{"formula": "pyrite FeS2", "sg": "Pa-3", "case": "at 5 GPa", "xc": "DFT (PBE)", "remark": "doubtful", "direction-averaged hole mass mh (harmonic mean) [m_e]": 3.084}
{"formula": "antifluorite Rb2Se", "sg": "Fm-3m", "xc": "DFT (PBE)", "remark": "doubtful", "direction-averaged hole mass mh (harmonic mean) [m_e]": 2.613}
{"formula": "NaCl-type SrS", "case": "+1% uniaxial strain along [001], other dimensions held", "xc": "LAK", "direction-averaged hole mass mh (harmonic mean) [m_e]": 0.610, "elastic strain energy [meV per atom]": 0.803, "longitudinal stress in uniaxial tension (+) or compression (−) [GPa]": 1.149}
{"formula": "HfSiC2", "sg": "R3m", "xc": "DFT-LDA", "remark": "doubtful", "direction-averaged hole mass mh (harmonic mean) [m_e]": 1.204}